DFT results

surface reaction HCOOH_ads → COOH_ads + H_ads on Ru(10-15) with 5.9 × 10¹⁴ cm⁻² of preadsorbed C2H5, in-plane cell area 1.35 nm² by harmonic transition-state theory on r²SCAN+rVV10//rev-vdW-DF2 (remark: the same calculation in rev-vdW-DF2 missed its lab check on clean surfaces' barriers; the layer rearranges into a lower form than its reference; the layer rearranges into a higher form than its reference, and a lower one may exist; the layer has a lower arrangement that the search missed; the search may have missed a lower arrangement of the layer) -> 300 °C reverse rate constant per site at unit coverages, log10(k/s⁻¹) 0.3
the reaction HI* → H* + I* on Mo(321) precovered with 6.3 I per nm², 1.11 nm² cell by harmonic transition-state theory on optB88-vdW//rev-vdW-DF2 (remark: the same calculation in rev-vdW-DF2 missed its lab check on clean surfaces' barriers) -> 300 °C reverse rate constant per site at unit coverages, log10(k/s⁻¹) -2.7
reaction Hf(CH3)2(NH3)Cp2* → Hf(CH3)2Cp2* + NH3* on Hf/N-terminated HfN(100) by harmonic transition-state theory on rev-vdW-DF2 (remark: this method missed its lab check on barriers; an adsorbed state has a lower form, perhaps behind a barrier; no saddle was found on the path) -> 300 °C reverse rate constant per site at unit coverages, log10(k/s⁻¹) 13.1
the reaction SiH3Cl* → SiH2Cl* + H* on Si-terminated IrSi(011) (axes b < a < c) precovered with 7.6 Si per nm², 1.57 nm² cell by harmonic transition-state theory on RPBE//rev-vdW-DF2 -> 300 °C reverse rate constant per site at unit coverages, log10(k/s⁻¹) 1.3, log10 of the reactive sticking coefficient at 300 °C -8.0
reaction Si3H8* → SiH3SiH2* + SiH3* on Ni/Si-terminated NiSi(111) precovered with 1.9 dmap per nm², 1.54 nm² cell, dmap: 1-dimethylamino-2-propoxide by harmonic transition-state theory on optB88-vdW//rev-vdW-DF2 (remark: the same calculation in rev-vdW-DF2 missed its lab check on clean surfaces' barriers; the layer has a lower arrangement that the search missed; getting through the layer probably has a higher barrier; only an estimate, as no saddle converged) -> 300 °C reverse rate constant per site at unit coverages, log10(k/s⁻¹) -4.7, log₁₀ of the reaction probability per gas-surface collision at 300 °C, without blocking by the layer -5.7
HCl* dissociation to Cl* and H* on the Al-terminated NiAl(100) surface by harmonic transition-state theory on optB88-vdW//rev-vdW-DF2 (remark: the same calculation in rev-vdW-DF2 missed its lab check on barriers; probably too high; no saddle, as the path falls straight to the products; a reactant or product has no intact minimum) -> 300 °C reverse rate constant per site at unit coverages, log10(k/s⁻¹) -4.5
the reaction Cu(Me-amd)* → Cu* + Me-amd* on Al-terminated θ-CuAl2(001), Me-amd: N,N'-dimethylacetamidinate by harmonic transition-state theory on optB88-vdW//rev-vdW-DF2 (remark: the same calculation in rev-vdW-DF2 missed its lab check on barriers; the surface itself rearranges; the saddle has no imaginary mode on a rigid slab) -> 300 °C reverse rate constant per site at unit coverages, log10(k/s⁻¹) 7.8
reaction Rh(acac)(CO)2* + H* → Rh(CO)2* + Hacac* on Rh(111), Hacac: acetylacetone (enol), acac: acetylacetonate by harmonic transition-state theory on rev-vdW-DF2 (remark: this method missed its lab check on barriers; a ligand is bound by another atom than usual; the saddle is only one stage's, and another may be higher; DFT didn't follow the whole path) -> 300 °C reverse rate constant per site at unit coverages, log10(k/s⁻¹) 5.8
reaction Rh(Cp)* → Rh(cyclo[CCHCHCHCH])* + H* on Si-terminated MnP-type RhSi(011) (axes b < a < c) precovered with 15.2 Si per nm², in-plane cell area 1.58 nm² by harmonic transition-state theory on r²SCAN+rVV10//rev-vdW-DF2 (remark: the same calculation in rev-vdW-DF2 missed its lab check on clean surfaces' barriers; the surface itself rearranges; an adsorbed state may be short-lived) -> 300 °C reverse rate constant per site at unit coverages, log10(k/s⁻¹) -5.7
the reaction (Cp)* → cyclo[CCHCHCHCH]* + H* on Ni-terminated δ-Ni2Si(100) (axes b < a < c) precovered with 15.3 Si per nm², 1.05 nm² cell by harmonic transition-state theory on rev-vdW-DF2 (remark: this method missed its lab check on clean surfaces' barriers; the barrier may be too high, as the path starts above the reactants' lowest state) -> 300 °C reverse rate constant per site at unit coverages, log10(k/s⁻¹) 0.9
the reaction Ti(C6H6)2* → Ti(cyclo[CCHCHCHCHCH])(C6H6)* + H* on Si-terminated TiSi(210) (axes b < c < a) by harmonic transition-state theory on RPBE//rev-vdW-DF2 (remark: an adsorbate's ring lies on the surface, and has nearly left its metal) -> 300 °C reverse rate constant per site at unit coverages, log10(k/s⁻¹) 8.3
the reaction Ru(CH2C(CH)CH2)(CO)3* → Ru(CO)3* + CH2C(CH)CH2* on Al/Ru-terminated RuAl(110) by harmonic transition-state theory on r²SCAN+rVV10//rev-vdW-DF2 (remark: the same calculation in rev-vdW-DF2 missed its lab check on barriers; the barrier may be far too high, as the path may not begin at the reactant's lowest pose; the slab's lower magnetic state isn't used) -> 300 °C reverse rate constant per site at unit coverages, log10(k/s⁻¹) 8.7
the reaction AlH(CH3)2* → Al(CH3)2* + H* on Al/Ir-terminated IrAl(110) precovered with 15.6 Ir per nm², 1.02 nm² cell by harmonic transition-state theory on rev-vdW-DF2 (remark: this method missed its lab check on clean surfaces' barriers; an adsorbed state may be short-lived) -> 300 °C reverse rate constant per site at unit coverages, log10(k/s⁻¹) 8.7
CH2C(ads) → CHC(ads) + H(ads) on Al3Ti(110) (Al termination, C precoverage 10.7 nm⁻²), in-plane cell area 1.4 nm² by harmonic transition-state theory on optB88-vdW//rev-vdW-DF2 (remark: the same calculation in rev-vdW-DF2 missed its lab check on clean surfaces' barriers; the surface itself rearranges; the layer rearranges into a higher form than its reference, and a lower one may exist; the layer rearranges into a lower form than its reference; the layer has a lower arrangement that the search missed; counts from the reactant's rearranged layer; may include a further rebuilding of the surface) -> 300 °C reverse rate constant per site at unit coverages, log10(k/s⁻¹) 4.6
splitting of surface-bound SiH3CH3 into surface-bound SiH2CH3 and one hydrogen adatom on the Si termination of C54-TiSi2(111) precovered with C6H6 at an areal density of 1.7 nm⁻², in-plane cell area 1.82 nm² by harmonic transition-state theory on RPBE//rev-vdW-DF2 -> 300 °C reverse rate constant per site at unit coverages, log10(k/s⁻¹) 7.8
I2(ads) → 2 I(ads) on W(110) by harmonic transition-state theory on optB88-vdW//rev-vdW-DF2 (remark: the same calculation in rev-vdW-DF2 missed its lab check on barriers; no saddle, as the path falls straight to the products; a reactant or product has no intact minimum) -> 300 °C reverse rate constant per site at unit coverages, log10(k/s⁻¹) -10.4